Calculated properties

## Ti2MnNiIr2Ga2 [P-4m2]
r2SCAN results
states at the Fermi level per eV per atom of its element (Ti 3d): 0.53
states at the Fermi level per eV per atom of its element (Mn 3d): 0.54
states at the Fermi level per eV per atom of its element (Ni 3d): 0.35
states at the Fermi level per eV per atom of its element (Ir 5d): 0.22
states at the Fermi level per eV per atom of its element (Ga 4s): 0.015
states at the Fermi level per eV per atom of its element (Ga 4p): 0.15

## Ca5Cu2Cd [I4/mcm]
r2SCAN results
states at the Fermi level per eV per atom of its element (Ca 3d): 0.55
states at the Fermi level per eV per atom of its element (Cu 3d): 0.045
states at the Fermi level per eV per atom of its element (Cd 4d): 0.006

## BaPd4Ag2 [I4/mmm]
r2SCAN results
states at the Fermi level per eV per atom of its element (Ba 5d): 0.34
states at the Fermi level per eV per atom of its element (Pd 4d): 0.27
states at the Fermi level per eV per atom of its element (Ag 4d): 0.046

## CaAgSb2 [P4/nmm]
r²SCAN+rVV10 results
states at the Fermi level per eV per atom of its element (Ca 3d): 0.34
states at the Fermi level per eV per atom of its element (Ag 4d): 0.12
states at the Fermi level per eV per atom of its element (Sb 5s): 0.027
states at the Fermi level per eV per atom of its element (Sb 5p): 0.71

## La3MgC [C2/m]
r2SCAN results
states at the Fermi level per eV per atom of its element (La 5d): 1.02
states at the Fermi level per eV per atom of its element (La 4f): 0.094
states at the Fermi level per eV per atom of its element (C 2p): 0.24

## Zr3Rh2PdZnAl2 [Amm2]
r2SCAN results
states at the Fermi level per eV per atom of its element (Zr 4d): 0.67
states at the Fermi level per eV per atom of its element (Rh 4d): 0.31
states at the Fermi level per eV per atom of its element (Pd 4d): 0.17
states at the Fermi level per eV per atom of its element (Zn 3d): 0.008
states at the Fermi level per eV per atom of its element (Al 3p): 0.48

## Sc4AuC2P [P-6m2]
r2SCAN results
states at the Fermi level per eV per atom of its element (Sc 3d): 0.20
states at the Fermi level per eV per atom of its element (Au 5d): 0.025
states at the Fermi level per eV per atom of its element (C 2p): 0.055
states at the Fermi level per eV per atom of its element (P 3p): 0.34

## Pd14Te [P-1]
r2SCAN results
states at the Fermi level per eV per atom of its element (Pd 4d): 1.13
states at the Fermi level per eV per atom of its element (Te 5s): 0.084
states at the Fermi level per eV per atom of its element (Te 5p): 0.42